MACE-MPA-0+D3(BJ) (machine-learned potential) predicts that Lu2In2AlGaN6 (Pm) has a shear modulus (Hill average) of 108.6 GPa, a Young's modulus (Hill average) of 276.9 GPa, a Poisson's ratio (Hill average) of 0.275, a longitudinal speed of sound in a polycrystal of 6.151 km/s, a transverse speed of sound in a polycrystal of 3.425 km/s and an elastic Debye temperature of 505.0 K.
PET-OMAD-S (machine-learned potential) gives Zn4SeTe3 (P3m1) a shear modulus (Hill average) of 24.01 GPa, a Young's modulus (Hill average) of 62.19 GPa, an elastic constant C11 of 84.29 GPa, an elastic constant C12 of 37.63 GPa, an elastic constant C13 of 27.31 GPa and an elastic constant C33 of 102.2 GPa.
PBEsol gives Sr2HfPbO6 (P4/mmm) a shear modulus (Hill average) of 80.63 GPa, a Young's modulus (Hill average) of 205.1 GPa, an elastic constant C11 of 305.3 GPa, an elastic constant C12 of 71.82 GPa and an elastic constant C13 of 73.93 GPa.
SevenNet-0 (machine-learned potential) predicts that FePtMn2 (F-43m, No. 216) has a shear modulus (Hill average) of 26.13 GPa, a Young's modulus (Hill average) of 73.92 GPa, an elastic constant C11 of 158.0 GPa, an elastic constant C12 of 136.9 GPa, an elastic constant C44 of 47.15 GPa and a Poisson's ratio (Hill average) of 0.414.
PBEsol+D3(BJ) predicts that gamma-InSe (R3m) has a shear modulus (Hill average) of 17.38 GPa, a Young's modulus (Hill average) of 44.65 GPa, an elastic constant C11 of 68.64 GPa, an elastic constant C12 of 24.57 GPa and an elastic constant C13 of 19.77 GPa.
Stillinger-Weber (force field) predicts that Cd4SSe2Te (P3m1) has a shear modulus (Hill average) of 28.40 GPa, a Young's modulus (Hill average) of 71.83 GPa, an elastic constant C11 of 87.92 GPa, an elastic constant C12 of 32.33 GPa, an elastic constant C13 of 30.01 GPa and an elastic constant C33 of 97.88 GPa.
PBE gives In2PSb (P-4m2, No. 115) (remark: doubtful) a shear modulus (Hill average) of 21.43 GPa, a Young's modulus (Hill average) of 55.60 GPa, an elastic constant C11 of 74.34 GPa, an elastic constant C12 of 27.92 GPa, an elastic constant C13 of 34.70 GPa and an elastic constant C33 of 68.56 GPa.
PET-OMAD-S (machine-learned potential) predicts that In2GaP2Sb (P3m1, No. 156) has a shear modulus (Hill average) of 22.43 GPa, a Young's modulus (Hill average) of 59.31 GPa, an elastic constant C11 of 83.12 GPa, an elastic constant C12 of 40.70 GPa, an elastic constant C13 of 35.69 GPa and an elastic constant C33 of 113.7 GPa.
MACE-MPA-0 (machine-learned potential) gives TiMoN2 (P-6m2, No. 187) a shear modulus (Hill average) of 132.6 GPa, a Young's modulus (Hill average) of 341.1 GPa, an elastic constant C11 of 533.7 GPa, an elastic constant C12 of 192.4 GPa, an elastic constant C13 of 160.4 GPa and an elastic constant C33 of 358.3 GPa.
PET-OMat-S (machine-learned potential) gives anti-Ruddlesden-Popper Ca4P2O (cell parameters taken from Ca4As2O) a shear modulus (Hill average) of 39.58 GPa, a Young's modulus (Hill average) of 94.17 GPa, an elastic constant C11 of 115.1 GPa, an elastic constant C12 of 18.71 GPa, an elastic constant C13 of 23.36 GPa and an elastic constant C33 of 95.07 GPa.
PET-OMAD-S (machine-learned potential) gives ZnSiN2 (P-6m2) a shear modulus (Hill average) of 74.28 GPa, a Young's modulus (Hill average) of 199.4 GPa, an elastic constant C11 of 279.8 GPa, an elastic constant C12 of 206.1 GPa, an elastic constant C13 of 150.1 GPa and an elastic constant C33 of 323.6 GPa.
PET-MAD-S 1.6 (machine-learned potential) predicts that SnC (Fm-3m) has a shear modulus (Hill average) of 111.5 GPa, a Young's modulus (Hill average) of 269.9 GPa, an elastic constant C11 of 265.0 GPa, an elastic constant C12 of 100.6 GPa and an elastic constant C44 of 136.7 GPa.
PET-OMat-S (machine-learned potential) predicts that wurtzite MgTe (P63mc, No. 186) has a shear modulus (Hill average) of 11.84 GPa, a Young's modulus (Hill average) of 31.75 GPa, an elastic constant C11 of 50.76 GPa, an elastic constant C12 of 28.34 GPa, an elastic constant C13 of 21.54 GPa and an elastic constant C33 of 55.07 GPa.
LDA predicts that SnZnSeTe (Pm, No. 6) has a shear modulus (Hill average) of 17.21 GPa, a Young's modulus (Hill average) of 40.56 GPa, a Poisson's ratio (Hill average) of 0.178, a longitudinal speed of sound in a polycrystal of 2.720 km/s, a transverse speed of sound in a polycrystal of 1.702 km/s and an elastic Debye temperature of 185.4 K.
PET-OMat-S (machine-learned potential) gives Co3InO6 (R3, No. 146) a shear modulus (Hill average) of 98.06 GPa, a Young's modulus (Hill average) of 251.0 GPa, an elastic constant C11 of 328.1 GPa, an elastic constant C12 of 136.9 GPa, an elastic constant C13 of 131.4 GPa and an elastic constant C33 of 265.5 GPa.
PBEsol predicts that tetragonal LaOCl has a shear modulus (Hill average) of 38.86 GPa, a Young's modulus (Hill average) of 100.5 GPa, an elastic constant C11 of 145.4 GPa, an elastic constant C12 of 52.29 GPa and an elastic constant C13 of 58.19 GPa.